DFT results

When Cu2P (111) (space group Fm-3m) (6.2 Å thick) is calculated with DFT-LDA, the electron work function is 5.4 eV.

We ran PET-OMat-S (machine-learned potential) on an Ag atom occupying a Ca lattice site in AuScCaSe3 (space group P21/m) (1 of 4 replaced) and found that its energy of substitution is 3.9 eV.

We ran r2SCAN meta-GGA on a neutral Nb-on-Ta antisite (site 2 of 2) in TaNb2P3 (space group Cm) (48-atom cell) and found that its average outward relaxation of the first-neighbor shell around the defect is 0.003 Å and its largest displacement of a host atom is 0.006 Å.

When CoHfSi3 (100) (space group Cmmm) (5.7 Å thick) is calculated with vdW-DF-cx (remark: doubtful: it includes the strain energy of another functional's geometry), the E_surf is 2.2 J m⁻².

We ran r2SCAN meta-GGA on InGa3As3Bi (space group Cm) and found that its length of lattice vector a is 7.205 Å, its lattice parameter b is 4.172 Å, its lattice constant c is 14.21 Å, its ρ_calc is 5.976 g/cm^3, its mean nearest-neighbour distance is 2.538 Å and its Bi–neighbour distance averaged over the 4 closest atoms is 2.792 Å.

When W5Ta4Ti (110) (space group P4/mmm) (9.0 Å thick) is calculated with EAM (force field), the E_surf is 2.1 J m⁻².

We ran r2SCAN meta-GGA on Al2Ga2In2P3Sb2As (space group P1) (remark: doubtful: the gap is so narrow that the bands may be inverted) and found that its CBM effective mass is 0.15 mₑ.

We ran DFT (PBEsol) on Rh2Ca2Sb (space group C2/c) and found that its cell volume per atom is 21 Å^3/atom.

When Ag2AuPt (11-20) (space group R-3m) (4.2 Å thick) is calculated with DFT (PBEsol), the electron work function is 4.8 eV.

We ran rev-vdW-DF2 on B2 PtSc (110) (space group Pm-3m) (11.5 Å thick) (remark: doubtful: it includes the strain energy of another functional's geometry) and found that its E_surf is 1.4 J m⁻².

We ran MACE-MPA-0+D3(BJ) (machine-learned potential) on a neutral O vacancy (next to 1 Hf and 2 Sn) in HfSnO4 (space group Pmmm) (24-atom cell, from the pure elements) and found that its ΔE_f is 4.5 eV.

We ran DFT (PBEsol) on a neutral Ta antisite on the Mo site (site 3 of 5) in Mo10Ta (space group C2/m) (33-site supercell) and found that its density of electronic states g(E) within roughly 0.4 eV on either side of the Fermi level is 0.564 states/eV per atom.

When a F atom occupying a S lattice site in MoK2O3S (space group P-1) (1 of 4 replaced) is calculated with r²SCAN+D3(BJ), the total spin moment per cell is 1 μ_B and the maximum local spin moment is 0.368 μ_B.

When a neutral Ga antisite on the Sb site (site 1 of 4) in Al5GaSb6 (space group Pmm2) (48-site supercell) is calculated with r²SCAN+D3(BJ) (remark: doubtful), the total spin moment per cell is 0.250 μ_B and the maximum local spin moment is 0.042 μ_B.

We ran rVV10 on the neutral Mg self-interstitial in SnCd2MgO4 (space group Amm2) (32-site supercell) (remark: doubtful) and found that its total spin moment per cell is 0.222 μ_B and its maximum local spin moment is 0.015 μ_B.

We ran r2SCAN meta-GGA on Pb substituting for Ga (site 2 of 4) in In2Ga4P5As (space group P3m1) (25% Pb) and found that its length of lattice vector a is 4.043 Å, its lattice constant c is 20.63 Å, its average of the 4 shortest interatomic distances from the doping site is 2.764 Å and its relative variation of the volume per atom is 8.356 %.